Simulation summary

We ran r2SCAN+rVV10 on the (001) face of LiReNiAl$_3$ intermetallic (#99) and found that its surface energy is 1.1 J/m2.
When the (011) face of PtRhO$_2$N (#14) is calculated with r2SCAN, the surface energy is 1.9 J/m2.
We ran r2SCAN on the (0001) face of NaLa$_5$H$_5$S$_4$ (#160) (another cut of the same face) and found that its surface energy is 0.8 J/m2.
We ran r2SCAN on the (10-12) face of titanium technetium osmium nitride (TiTc$_4$OsN$_2$) (#187) and found that its surface energy is 3.0 J/m2.
We ran r2SCAN on the (11-1) surface of LaThB2C2 (P21/m) and found that its surface energy is 0.9 J/m2.
We ran r2SCAN on the (111) face of sodium nickel arsenide (NaNi$_2$As$_2$) (#12) (without spin polarization) and found that its surface energy is 0.7 J/m2.
We ran r2SCAN on the (112) face of Ta$_2$Os intermetallic (#139) and found that its surface energy is 3.0 J/m2.
When the (100) face of magnesium nickel boride (MgNi$_3$B) (#221) (without spin polarization) is calculated with r2SCAN, the surface energy is 1.8 J/m2.
When the (111) face of Sr$_2$Ir$_2$Al intermetallic (#15) is calculated with PBE, the surface energy is 0.9 J/m2.
When the (210) surface of Li3OCl (Pm-3m) is calculated with r2SCAN+rVV10, the surface energy is 0.8 J/m2.
When the (001) face of parkerite-type Ni$_3$Bi$_2$S$_2$ (without spin polarization) is calculated with r2SCAN, the surface energy is 0.2 J/m2.
When the (20-21) surface of ThSi2 (P6/mmm) is calculated with r2SCAN+rVV10, the surface energy is 1.2 J/m2.
We ran r2SCAN+rVV10 on the (100) face of NbOCl$_2$ (#5) and found that its surface energy is 0.1 J/m2.
We ran PBE on the (111) face of nickel phosphide (Ni$_3$P) (#221) (without spin polarization) (remark: perhaps lowered by a distortion) and found that its surface energy is 1.3 J/m2.
When the (211) face of B2 TlBr is calculated with r2SCAN+rVV10, the surface energy is 0.3 J/m2.
We ran r2SCAN+rVV10 on the (2-1-11) surface of PbCdI3 (P-31m) (remark: perhaps lowered by a distortion) and found that its surface energy is 0.2 J/m2.
When the (001) face of barium cobalt germanide (BaCo$_2$Ge$_2$) (#139) (alternate slab termination, spin-restricted) is calculated with PBE, the surface energy is 0.9 J/m2.
We ran r2SCAN on the (111) surface of Sc3ZnO (Pm-3m) and found that its surface energy is 1.6 J/m2.
When the (0001) face of lead telluride (Pb$_9$Te$_{10}$) (#166) is calculated with r2SCAN, the surface energy is 0.1 J/m2.
We ran r2SCAN+rVV10 on the (130) face of BaGa$_2$SiTe$_6$ (#15) and found that its surface energy is 0.3 J/m2.
When the (01-15) face of indium zirconium telluride (InZrTe$_2$) (#160) is calculated with r2SCAN+rVV10, the surface energy is 0.4 J/m2.
When the (221) face of SrPd$_3$ intermetallic (#221) is calculated with PBE, the surface energy is 0.6 J/m2.
We ran r2SCAN+rVV10 on the (101) face of indium tin bromide (In$_3$SnBr$_5$) (#11) and found that its surface energy is 0.2 J/m2.
We ran r2SCAN on the (100) face of rock salt ScS and found that its surface energy is 0.6 J/m2.
We ran PBE on the (11-20) surface of BaTaSe3 (P63/mmc) and found that its surface energy is 0.2 J/m2.
We ran PBE on the (331) face of cubic BiO$_2$ (remark: perhaps lowered by a distortion) and found that its surface energy is 0.3 J/m2.
We ran r2SCAN+rVV10 on the (110) surface of B2 ZrPd (Pm-3m) and found that its surface energy is 1.7 J/m2.
When the (110) face of LaIr intermetallic (#221) is calculated with PBE, the surface energy is 0.8 J/m2.
When the (11-20) face of thorium nickel hydride (ThNi$_2$H$_2$) (#191) (without spin polarization) is calculated with r2SCAN+rVV10, the surface energy is 1.7 J/m2.
When the (0001) face of rubidium copper antimonide (RbCu$_6$Sb$_2$) (#166) is calculated with r2SCAN, the surface energy is 0.3 J/m2.
We ran r2SCAN on the (012) face of samarium aluminum oxide (SmAlO$_3$) (#62) and found that its surface energy is 1.8 J/m2.
We ran r2SCAN on the (112) surface of BaAl4 (I4/mmm) and found that its surface energy is 0.8 J/m2.